{"formula": "Ga6P2AsSb3", "sg": "#156", "case": "Sb_P^{×} center (site 1 of 2), 36-atom host supercell, chemical potentials taken from the elemental phases", "xc": "r²SCAN", "E_f [eV]": 0.3}
{"formula": "WTiSiC3", "sg": "#156", "case": "(11-20) face, thickness t = 4.7 Å", "xc": "PBEsol", "remark": "doubtful: the gap is so narrow that the bands may be crossed or inverted", "calculated band gap [eV]": 0.1}
{"formula": "Ti4Cu2AlPt3", "sg": "#38", "xc": "r²SCAN", "remark": "doubtful: it includes the strain energy of another functional's geometry", "formation energy from the elements [eV atom⁻¹]": -0.6}
{"formula": "SnPt2S2Se4", "sg": "C2/m", "xc": "optB86b-vdW", "remark": "doubtful: it includes the strain energy of another functional's geometry", "formation energy from the elements [eV atom⁻¹]": -0.4}
{"formula": "Y2MnPt3Si4", "sg": "#115", "case": "Si_Pt^{×} center (4-fold site), 30-site supercell", "xc": "r²SCAN", "DOS near E_F (about ±0.4 eV) [states/eV per atom]": 0.328, "spin polarisation near the Fermi level [%]": -5.14, "total spin magnetic moment of the cell [μB]": 10.59, "largest single-site spin moment (m_max) [μB]": 3.502}
{"formula": "Pd4BiAs3", "sg": "#44", "case": "(010) face, thickness t = 18.0 Å", "xc": "HSE06", "remark": "doubtful: it includes the strain energy of another functional's geometry", "surface energy per unit area [J m⁻²]": 0.9}
{"formula": "TiAu2Zn2", "sg": "#63", "case": "(001) face, thickness t = 8.6 Å", "xc": "r²SCAN", "electron work function [eV]": 4.5}
{"formula": "HfZr3Se8", "sg": "#166", "case": "nanosheet, 3 layers thick", "xc": "HSE06+D3", "energy of cleavage [J m⁻²]": 0.2}
{"formula": "Mo2S2SeTe", "sg": "#8", "case": "nanosheet, 2 layers thick", "xc": "HSE06+D3", "energy of cleavage [J m⁻²]": 0.4}
{"formula": "Pt2SnSi2", "sg": "#194", "case": "Ga_Sn center, 1/8 substitution", "xc": "MACE-MPA-0 (machine-learned potential)", "substitution energy E_sub [eV]": -0.2}
{"formula": "BaCuCrTe3", "sg": "#11", "case": "(010) face, thickness t = 8.4 Å", "xc": "PBEsol", "calculated band gap [eV]": 0.0}
{"formula": "ZrTiV4N2", "sg": "#74", "xc": "r²SCAN", "mass per unit volume [g/cc]": 6.199, "avg. NN distance r_NN [Å]": 2.161, "a-axis length [Å]": 4.425, "unit cell dimension b [Å]": 4.427, "unit-cell parameter c [Å]": 20.29, "average distance from Ti to its 5 nearest neighbors [Å]": 2.193}
{"formula": "TaMoSSe3", "sg": "#156", "case": "Sb_S center (next to 3 Mo), 1/6 substitution", "xc": "optB88-vdW", "remark": "doubtful: it includes the strain energy of another functional's geometry", "substitution energy E_sub [eV]": 2.4}
{"formula": "NiBi4", "sg": "#125", "case": "(100) face, thickness t = 6.5 Å", "xc": "SG4", "electron work function [eV]": 3.8}
{"formula": "Ti4AuSbN2", "sg": "#187", "case": "Pb_Sb center, 1/4 substitution", "xc": "PBEsol", "DOS near E_F (about ±0.4 eV) [states/eV per atom]": 0.700}
{"formula": "MgCd2HgTe4", "sg": "#82", "xc": "PBEsol", "elastic stiffness c33 [GPa]": 50.53, "elastic stiffness c44 [GPa]": 18.63, "VRH Poisson's ratio": 0.351, "polycrystalline P-wave velocity [km s⁻¹]": 3.145, "polycrystalline transverse sound velocity [km s⁻¹]": 1.507, "Debye temperature Θ_D from the average sound velocity [K]": 155.6}